First-principles data

| Crystal | Symmetry | Case | Method | Remark | Result |
|---|---|---|---|---|---|
| orthorhombic Ba2LaRuS3O3 | Fmm2, orthorhombic | - | SevenNet-l3i5 (machine-learned potential) | doubtful: the cell and its end members may not have kept one structure | mixing energy relative to Ba2LaRuO6 and Ba2LaRuS6 in the Fm-3m structure 46.08 meV per atom |
| tetragonal Nb3Ni2 | I4/mmm, tetragonal | - | PBEsol | - | electronic density of states near the Fermi level (within about 0.2 eV) 0.949 states/eV per atom; G_VRH 53.08 GPa; VRH Young's modulus 146.2 GPa; elastic stiffness coefficient c11 242.9 GPa; elastic stiffness coefficient c12 203.2 GPa; elastic stiffness coefficient c13 148.9 GPa |
| HfSn2S3Se3 | - | Pb incorporated on the Sn sublattice (next to 4 S and 2 Se) in a sheet, 25% Pb-doped | HSE06 | - | EA 5.8 eV |
| tetragonal Ti3Au5 | P4/mmm, tetragonal | - | HISS | - | computed band gap Eg 0.0 eV |
| orthorhombic SrCuO2 | - | Sc incorporated on the Sr sublattice, site fraction 1/8 | PBEsol | - | energy of substitution -0.8 eV |
| hexagonal NbSe | P-6m2, hexagonal | - | PBEsol | - | electronic density of states near the Fermi level (within about 0.4 eV) 0.661 states/eV per atom; G_VRH 87.20 GPa; VRH Young's modulus 222.8 GPa; elastic stiffness coefficient c11 241.3 GPa; elastic stiffness coefficient c12 101.0 GPa; elastic stiffness coefficient c13 130.4 GPa |
| tetragonal Cs2PdI2Cl4 | I4/mmm, tetragonal | (100) surface plane, slab thickness = 12.1 Å | HSE06 | - | computed min. direct gap 1.972 eV |
| MgAl2Se4 | I-4 | neutral Mg vacancy, 35-atom cell, from the pure elements | LDA | doubtful: it includes the strain energy of another functional's geometry | E_form 4.7 eV |
| AuHf | P4/nmm | (001) surface, 18.8 Å film | r2SCAN | - | electronic density of states near the Fermi level (within about 0.2 eV) 0.566 states/eV per atom |
| trigonal La3CuAl3Si2 | P31m, trigonal | neutral Al-site vacancy, supercell size: 27 atoms | MS0 | - | electronic density of states near the Fermi level (within about 0.4 eV) 0.430 states/eV per atom |
| tetragonal HfNi4P2 | P4_2/mnm, tetragonal | (001) surface plane, slab thickness = 3.5 Å | r2SCAN | - | electronic density of states near the Fermi level (within about 0.2 eV) 0.849 states/eV per atom |
| rhombohedral NbBSe | R-3m, rhombohedral | - | optB88-vdW | doubtful | electronic density of states near the Fermi level (within about 0.4 eV) 0.203 states/eV per atom |
| monoclinic TaW5 | C2/m, monoclinic | (100) surface plane, slab thickness = 19.0 Å | r2SCAN | - | electronic density of states near the Fermi level (within about 0.2 eV) 0.521 states/eV per atom |
| tetragonal Nb3Au2 | I4/mmm, tetragonal | (110) surface plane, slab thickness = 7.2 Å | vdW-DF2 | - | electron work function 4.9 eV |
| hexagonal Fe3Co7 | P-6m2, hexagonal | - | mBEEF | - | electronic density of states near the Fermi level (within about 0.4 eV) 0.959 states/eV per atom; degree of spin polarisation around EF -70.37 %; largest atomic spin magnetic moment 2.535 μB |
| monoclinic La4PbGeI4 | C2/m, monoclinic | - | MACE-MPA-0+D3(BJ) (machine-learned potential) | - | E_f -1.4 eV atom⁻¹ |
| MnAl2Ge | Cmcm | (001) surface, 7.9 Å film | HSE12 | doubtful: it includes the strain energy of another functional's geometry | specific surface energy 1.3 J/m^2 |
| tetragonal Co2ZrSi2 | I4/mmm, tetragonal | Au incorporated on the Si sublattice, site fraction 1/10 | r2SCAN | - | electronic density of states near the Fermi level (within about 0.4 eV) 0.539 states/eV per atom |
| tetragonal MnGaSn | I4/mmm, tetragonal | - | LDA | - | magnetization M 0.6 μB per atom |
| YAlSi | - | slab model of the (110) surface, ~7 Å thick, indexed on the ordered crystal's axes, outermost Al replaced by Ga | r2SCAN | - | electron work function 3.9 eV |
| SnGe9 | Cm | P substituting for Ge (site 4 of 5), 1 in 27 | PBEsol | - | electronic density of states near the Fermi level (within about 0.4 eV) 0.183 states/eV per atom |
| orthorhombic Sc4Li2AlGa3 | Amm2, orthorhombic | - | WC | doubtful: it includes the strain energy of another functional's geometry | E_f -0.4 eV atom⁻¹ |
| monoclinic Ca2TeO5 | C2/c, monoclinic | neutral Te on the Ca site, supercell size: 32 atoms, reference: pure elements | r2SCAN | - | E_form 6.8 eV |
| Ta2Mo9 | P-1 | (100) surface, 15.5 Å film | HSE06 | doubtful: it includes the strain energy of another functional's geometry | specific surface energy 3.7 J/m^2 |